First-principles data

formula & symmetry & functional & shear modulus G [GPa] & E [GPa] \\
\hline
InHf4N3 & P63/mmc & r²SCAN & 122 & 304 \\
HgSn$_3$SbP & P2$_1$/m & r²SCAN & 14 & 36 \\
HfTi$_5$C$_6$ & C2/m & r²SCAN & 189 & 456 \\
WMn$_2$Ni$_9$ & P4/mmm & r²SCAN & 106 & 272 \\
BaAgBi & P6$_3$/mmc & r²SCAN & 24 & 60 \\
ScTeSe & Cmcm & r2SCAN+rVV10 & 14 & 38 \\
olivine-type LiScSiO$_4$ & - & r2SCAN+rVV10 & 71 & 177 \\
NaSi & C2/c & r2SCAN+rVV10 & 13 & 32 \\
L12 LuPt3 & Pm-3m & r²SCAN & 87 & 227 \\
Cu3GeS4 & I-42m & r²SCAN & 34 & 89 \\
Mg$_6$FeO$_8$ & Fm$\bar{3}$m & r²SCAN & 104 & 253 \\
CaGa$_2$As$_2$ & R$\bar{3}$m & r²SCAN & 44 & 107 \\